{"formula": "tungsten at the symmetric [1-10] tilt boundary Σ3 (112) of fcc rhodium", "case": "areal solute density 1.41 atoms/nm²", "xc": "RPBE", "remark": "the same calculation in r2SCAN missed its lab check; the solute's site lies off the boundary plane", "most negative segregation energy among the sites, from the most stable site in bulk Rh (negative = attractive) [eV]": 0.06}
{"formula": "Zn diffusion along the coincidence interface of Rh(111) with Ti-terminated TiN(111)", "case": "matched at 16:13 surface cells, rotated by 13.9°, TiN strained by -0.4% and -0.4%", "xc": "RPBE", "remark": "the same calculation in r2SCAN missed its lab check; an idealized interface; metastable, as the host can rebuild around the defect", "segregation energy relative to the most stable site in bulk Rh (negative = favourable) [eV]": -0.15}